Calculated properties

DFT (r2SCAN) run on ZrPtSi2 in Pmn21, (010)-oriented surface, d_slab = 11.5 Å finished: WF = 3.73 eV
DFT (PBEsol) run on Cd2NF in R-3m, (11-20)-oriented surface, d_slab = 3.5 Å finished: WF = 4.60 eV
PBE+D3(BJ) run on In3Te4 in R-3m, two-dimensional crystal, 2 monolayers finished: WF = 4.96 eV
DFT (PBE) run on GeCrTe3, Al_Ge in a sheet, substituted fraction x = 1/6 finished: WF = 4.86 eV
DFT (PBEsol) run on ordered CuIn0.5Al1.5 in Fmm2, (110)-oriented surface, d_slab = 8.6 Å finished: WF = 4.28 eV
DFT (r2SCAN) run on RuAl2 in P-3m1, (10-10)-oriented surface, d_slab = 9.9 Å finished: WF = 4.35 eV
DFT (LDA) run on LaCo2Ge2 in I4/mmm, (100) surface, 6.0 Å film finished: WF = 3.92 eV
r2SCAN+rVV10 run on NiCu2 in Fm-3m, (110)-oriented surface, d_slab = 9.4 Å finished: WF = 4.90 eV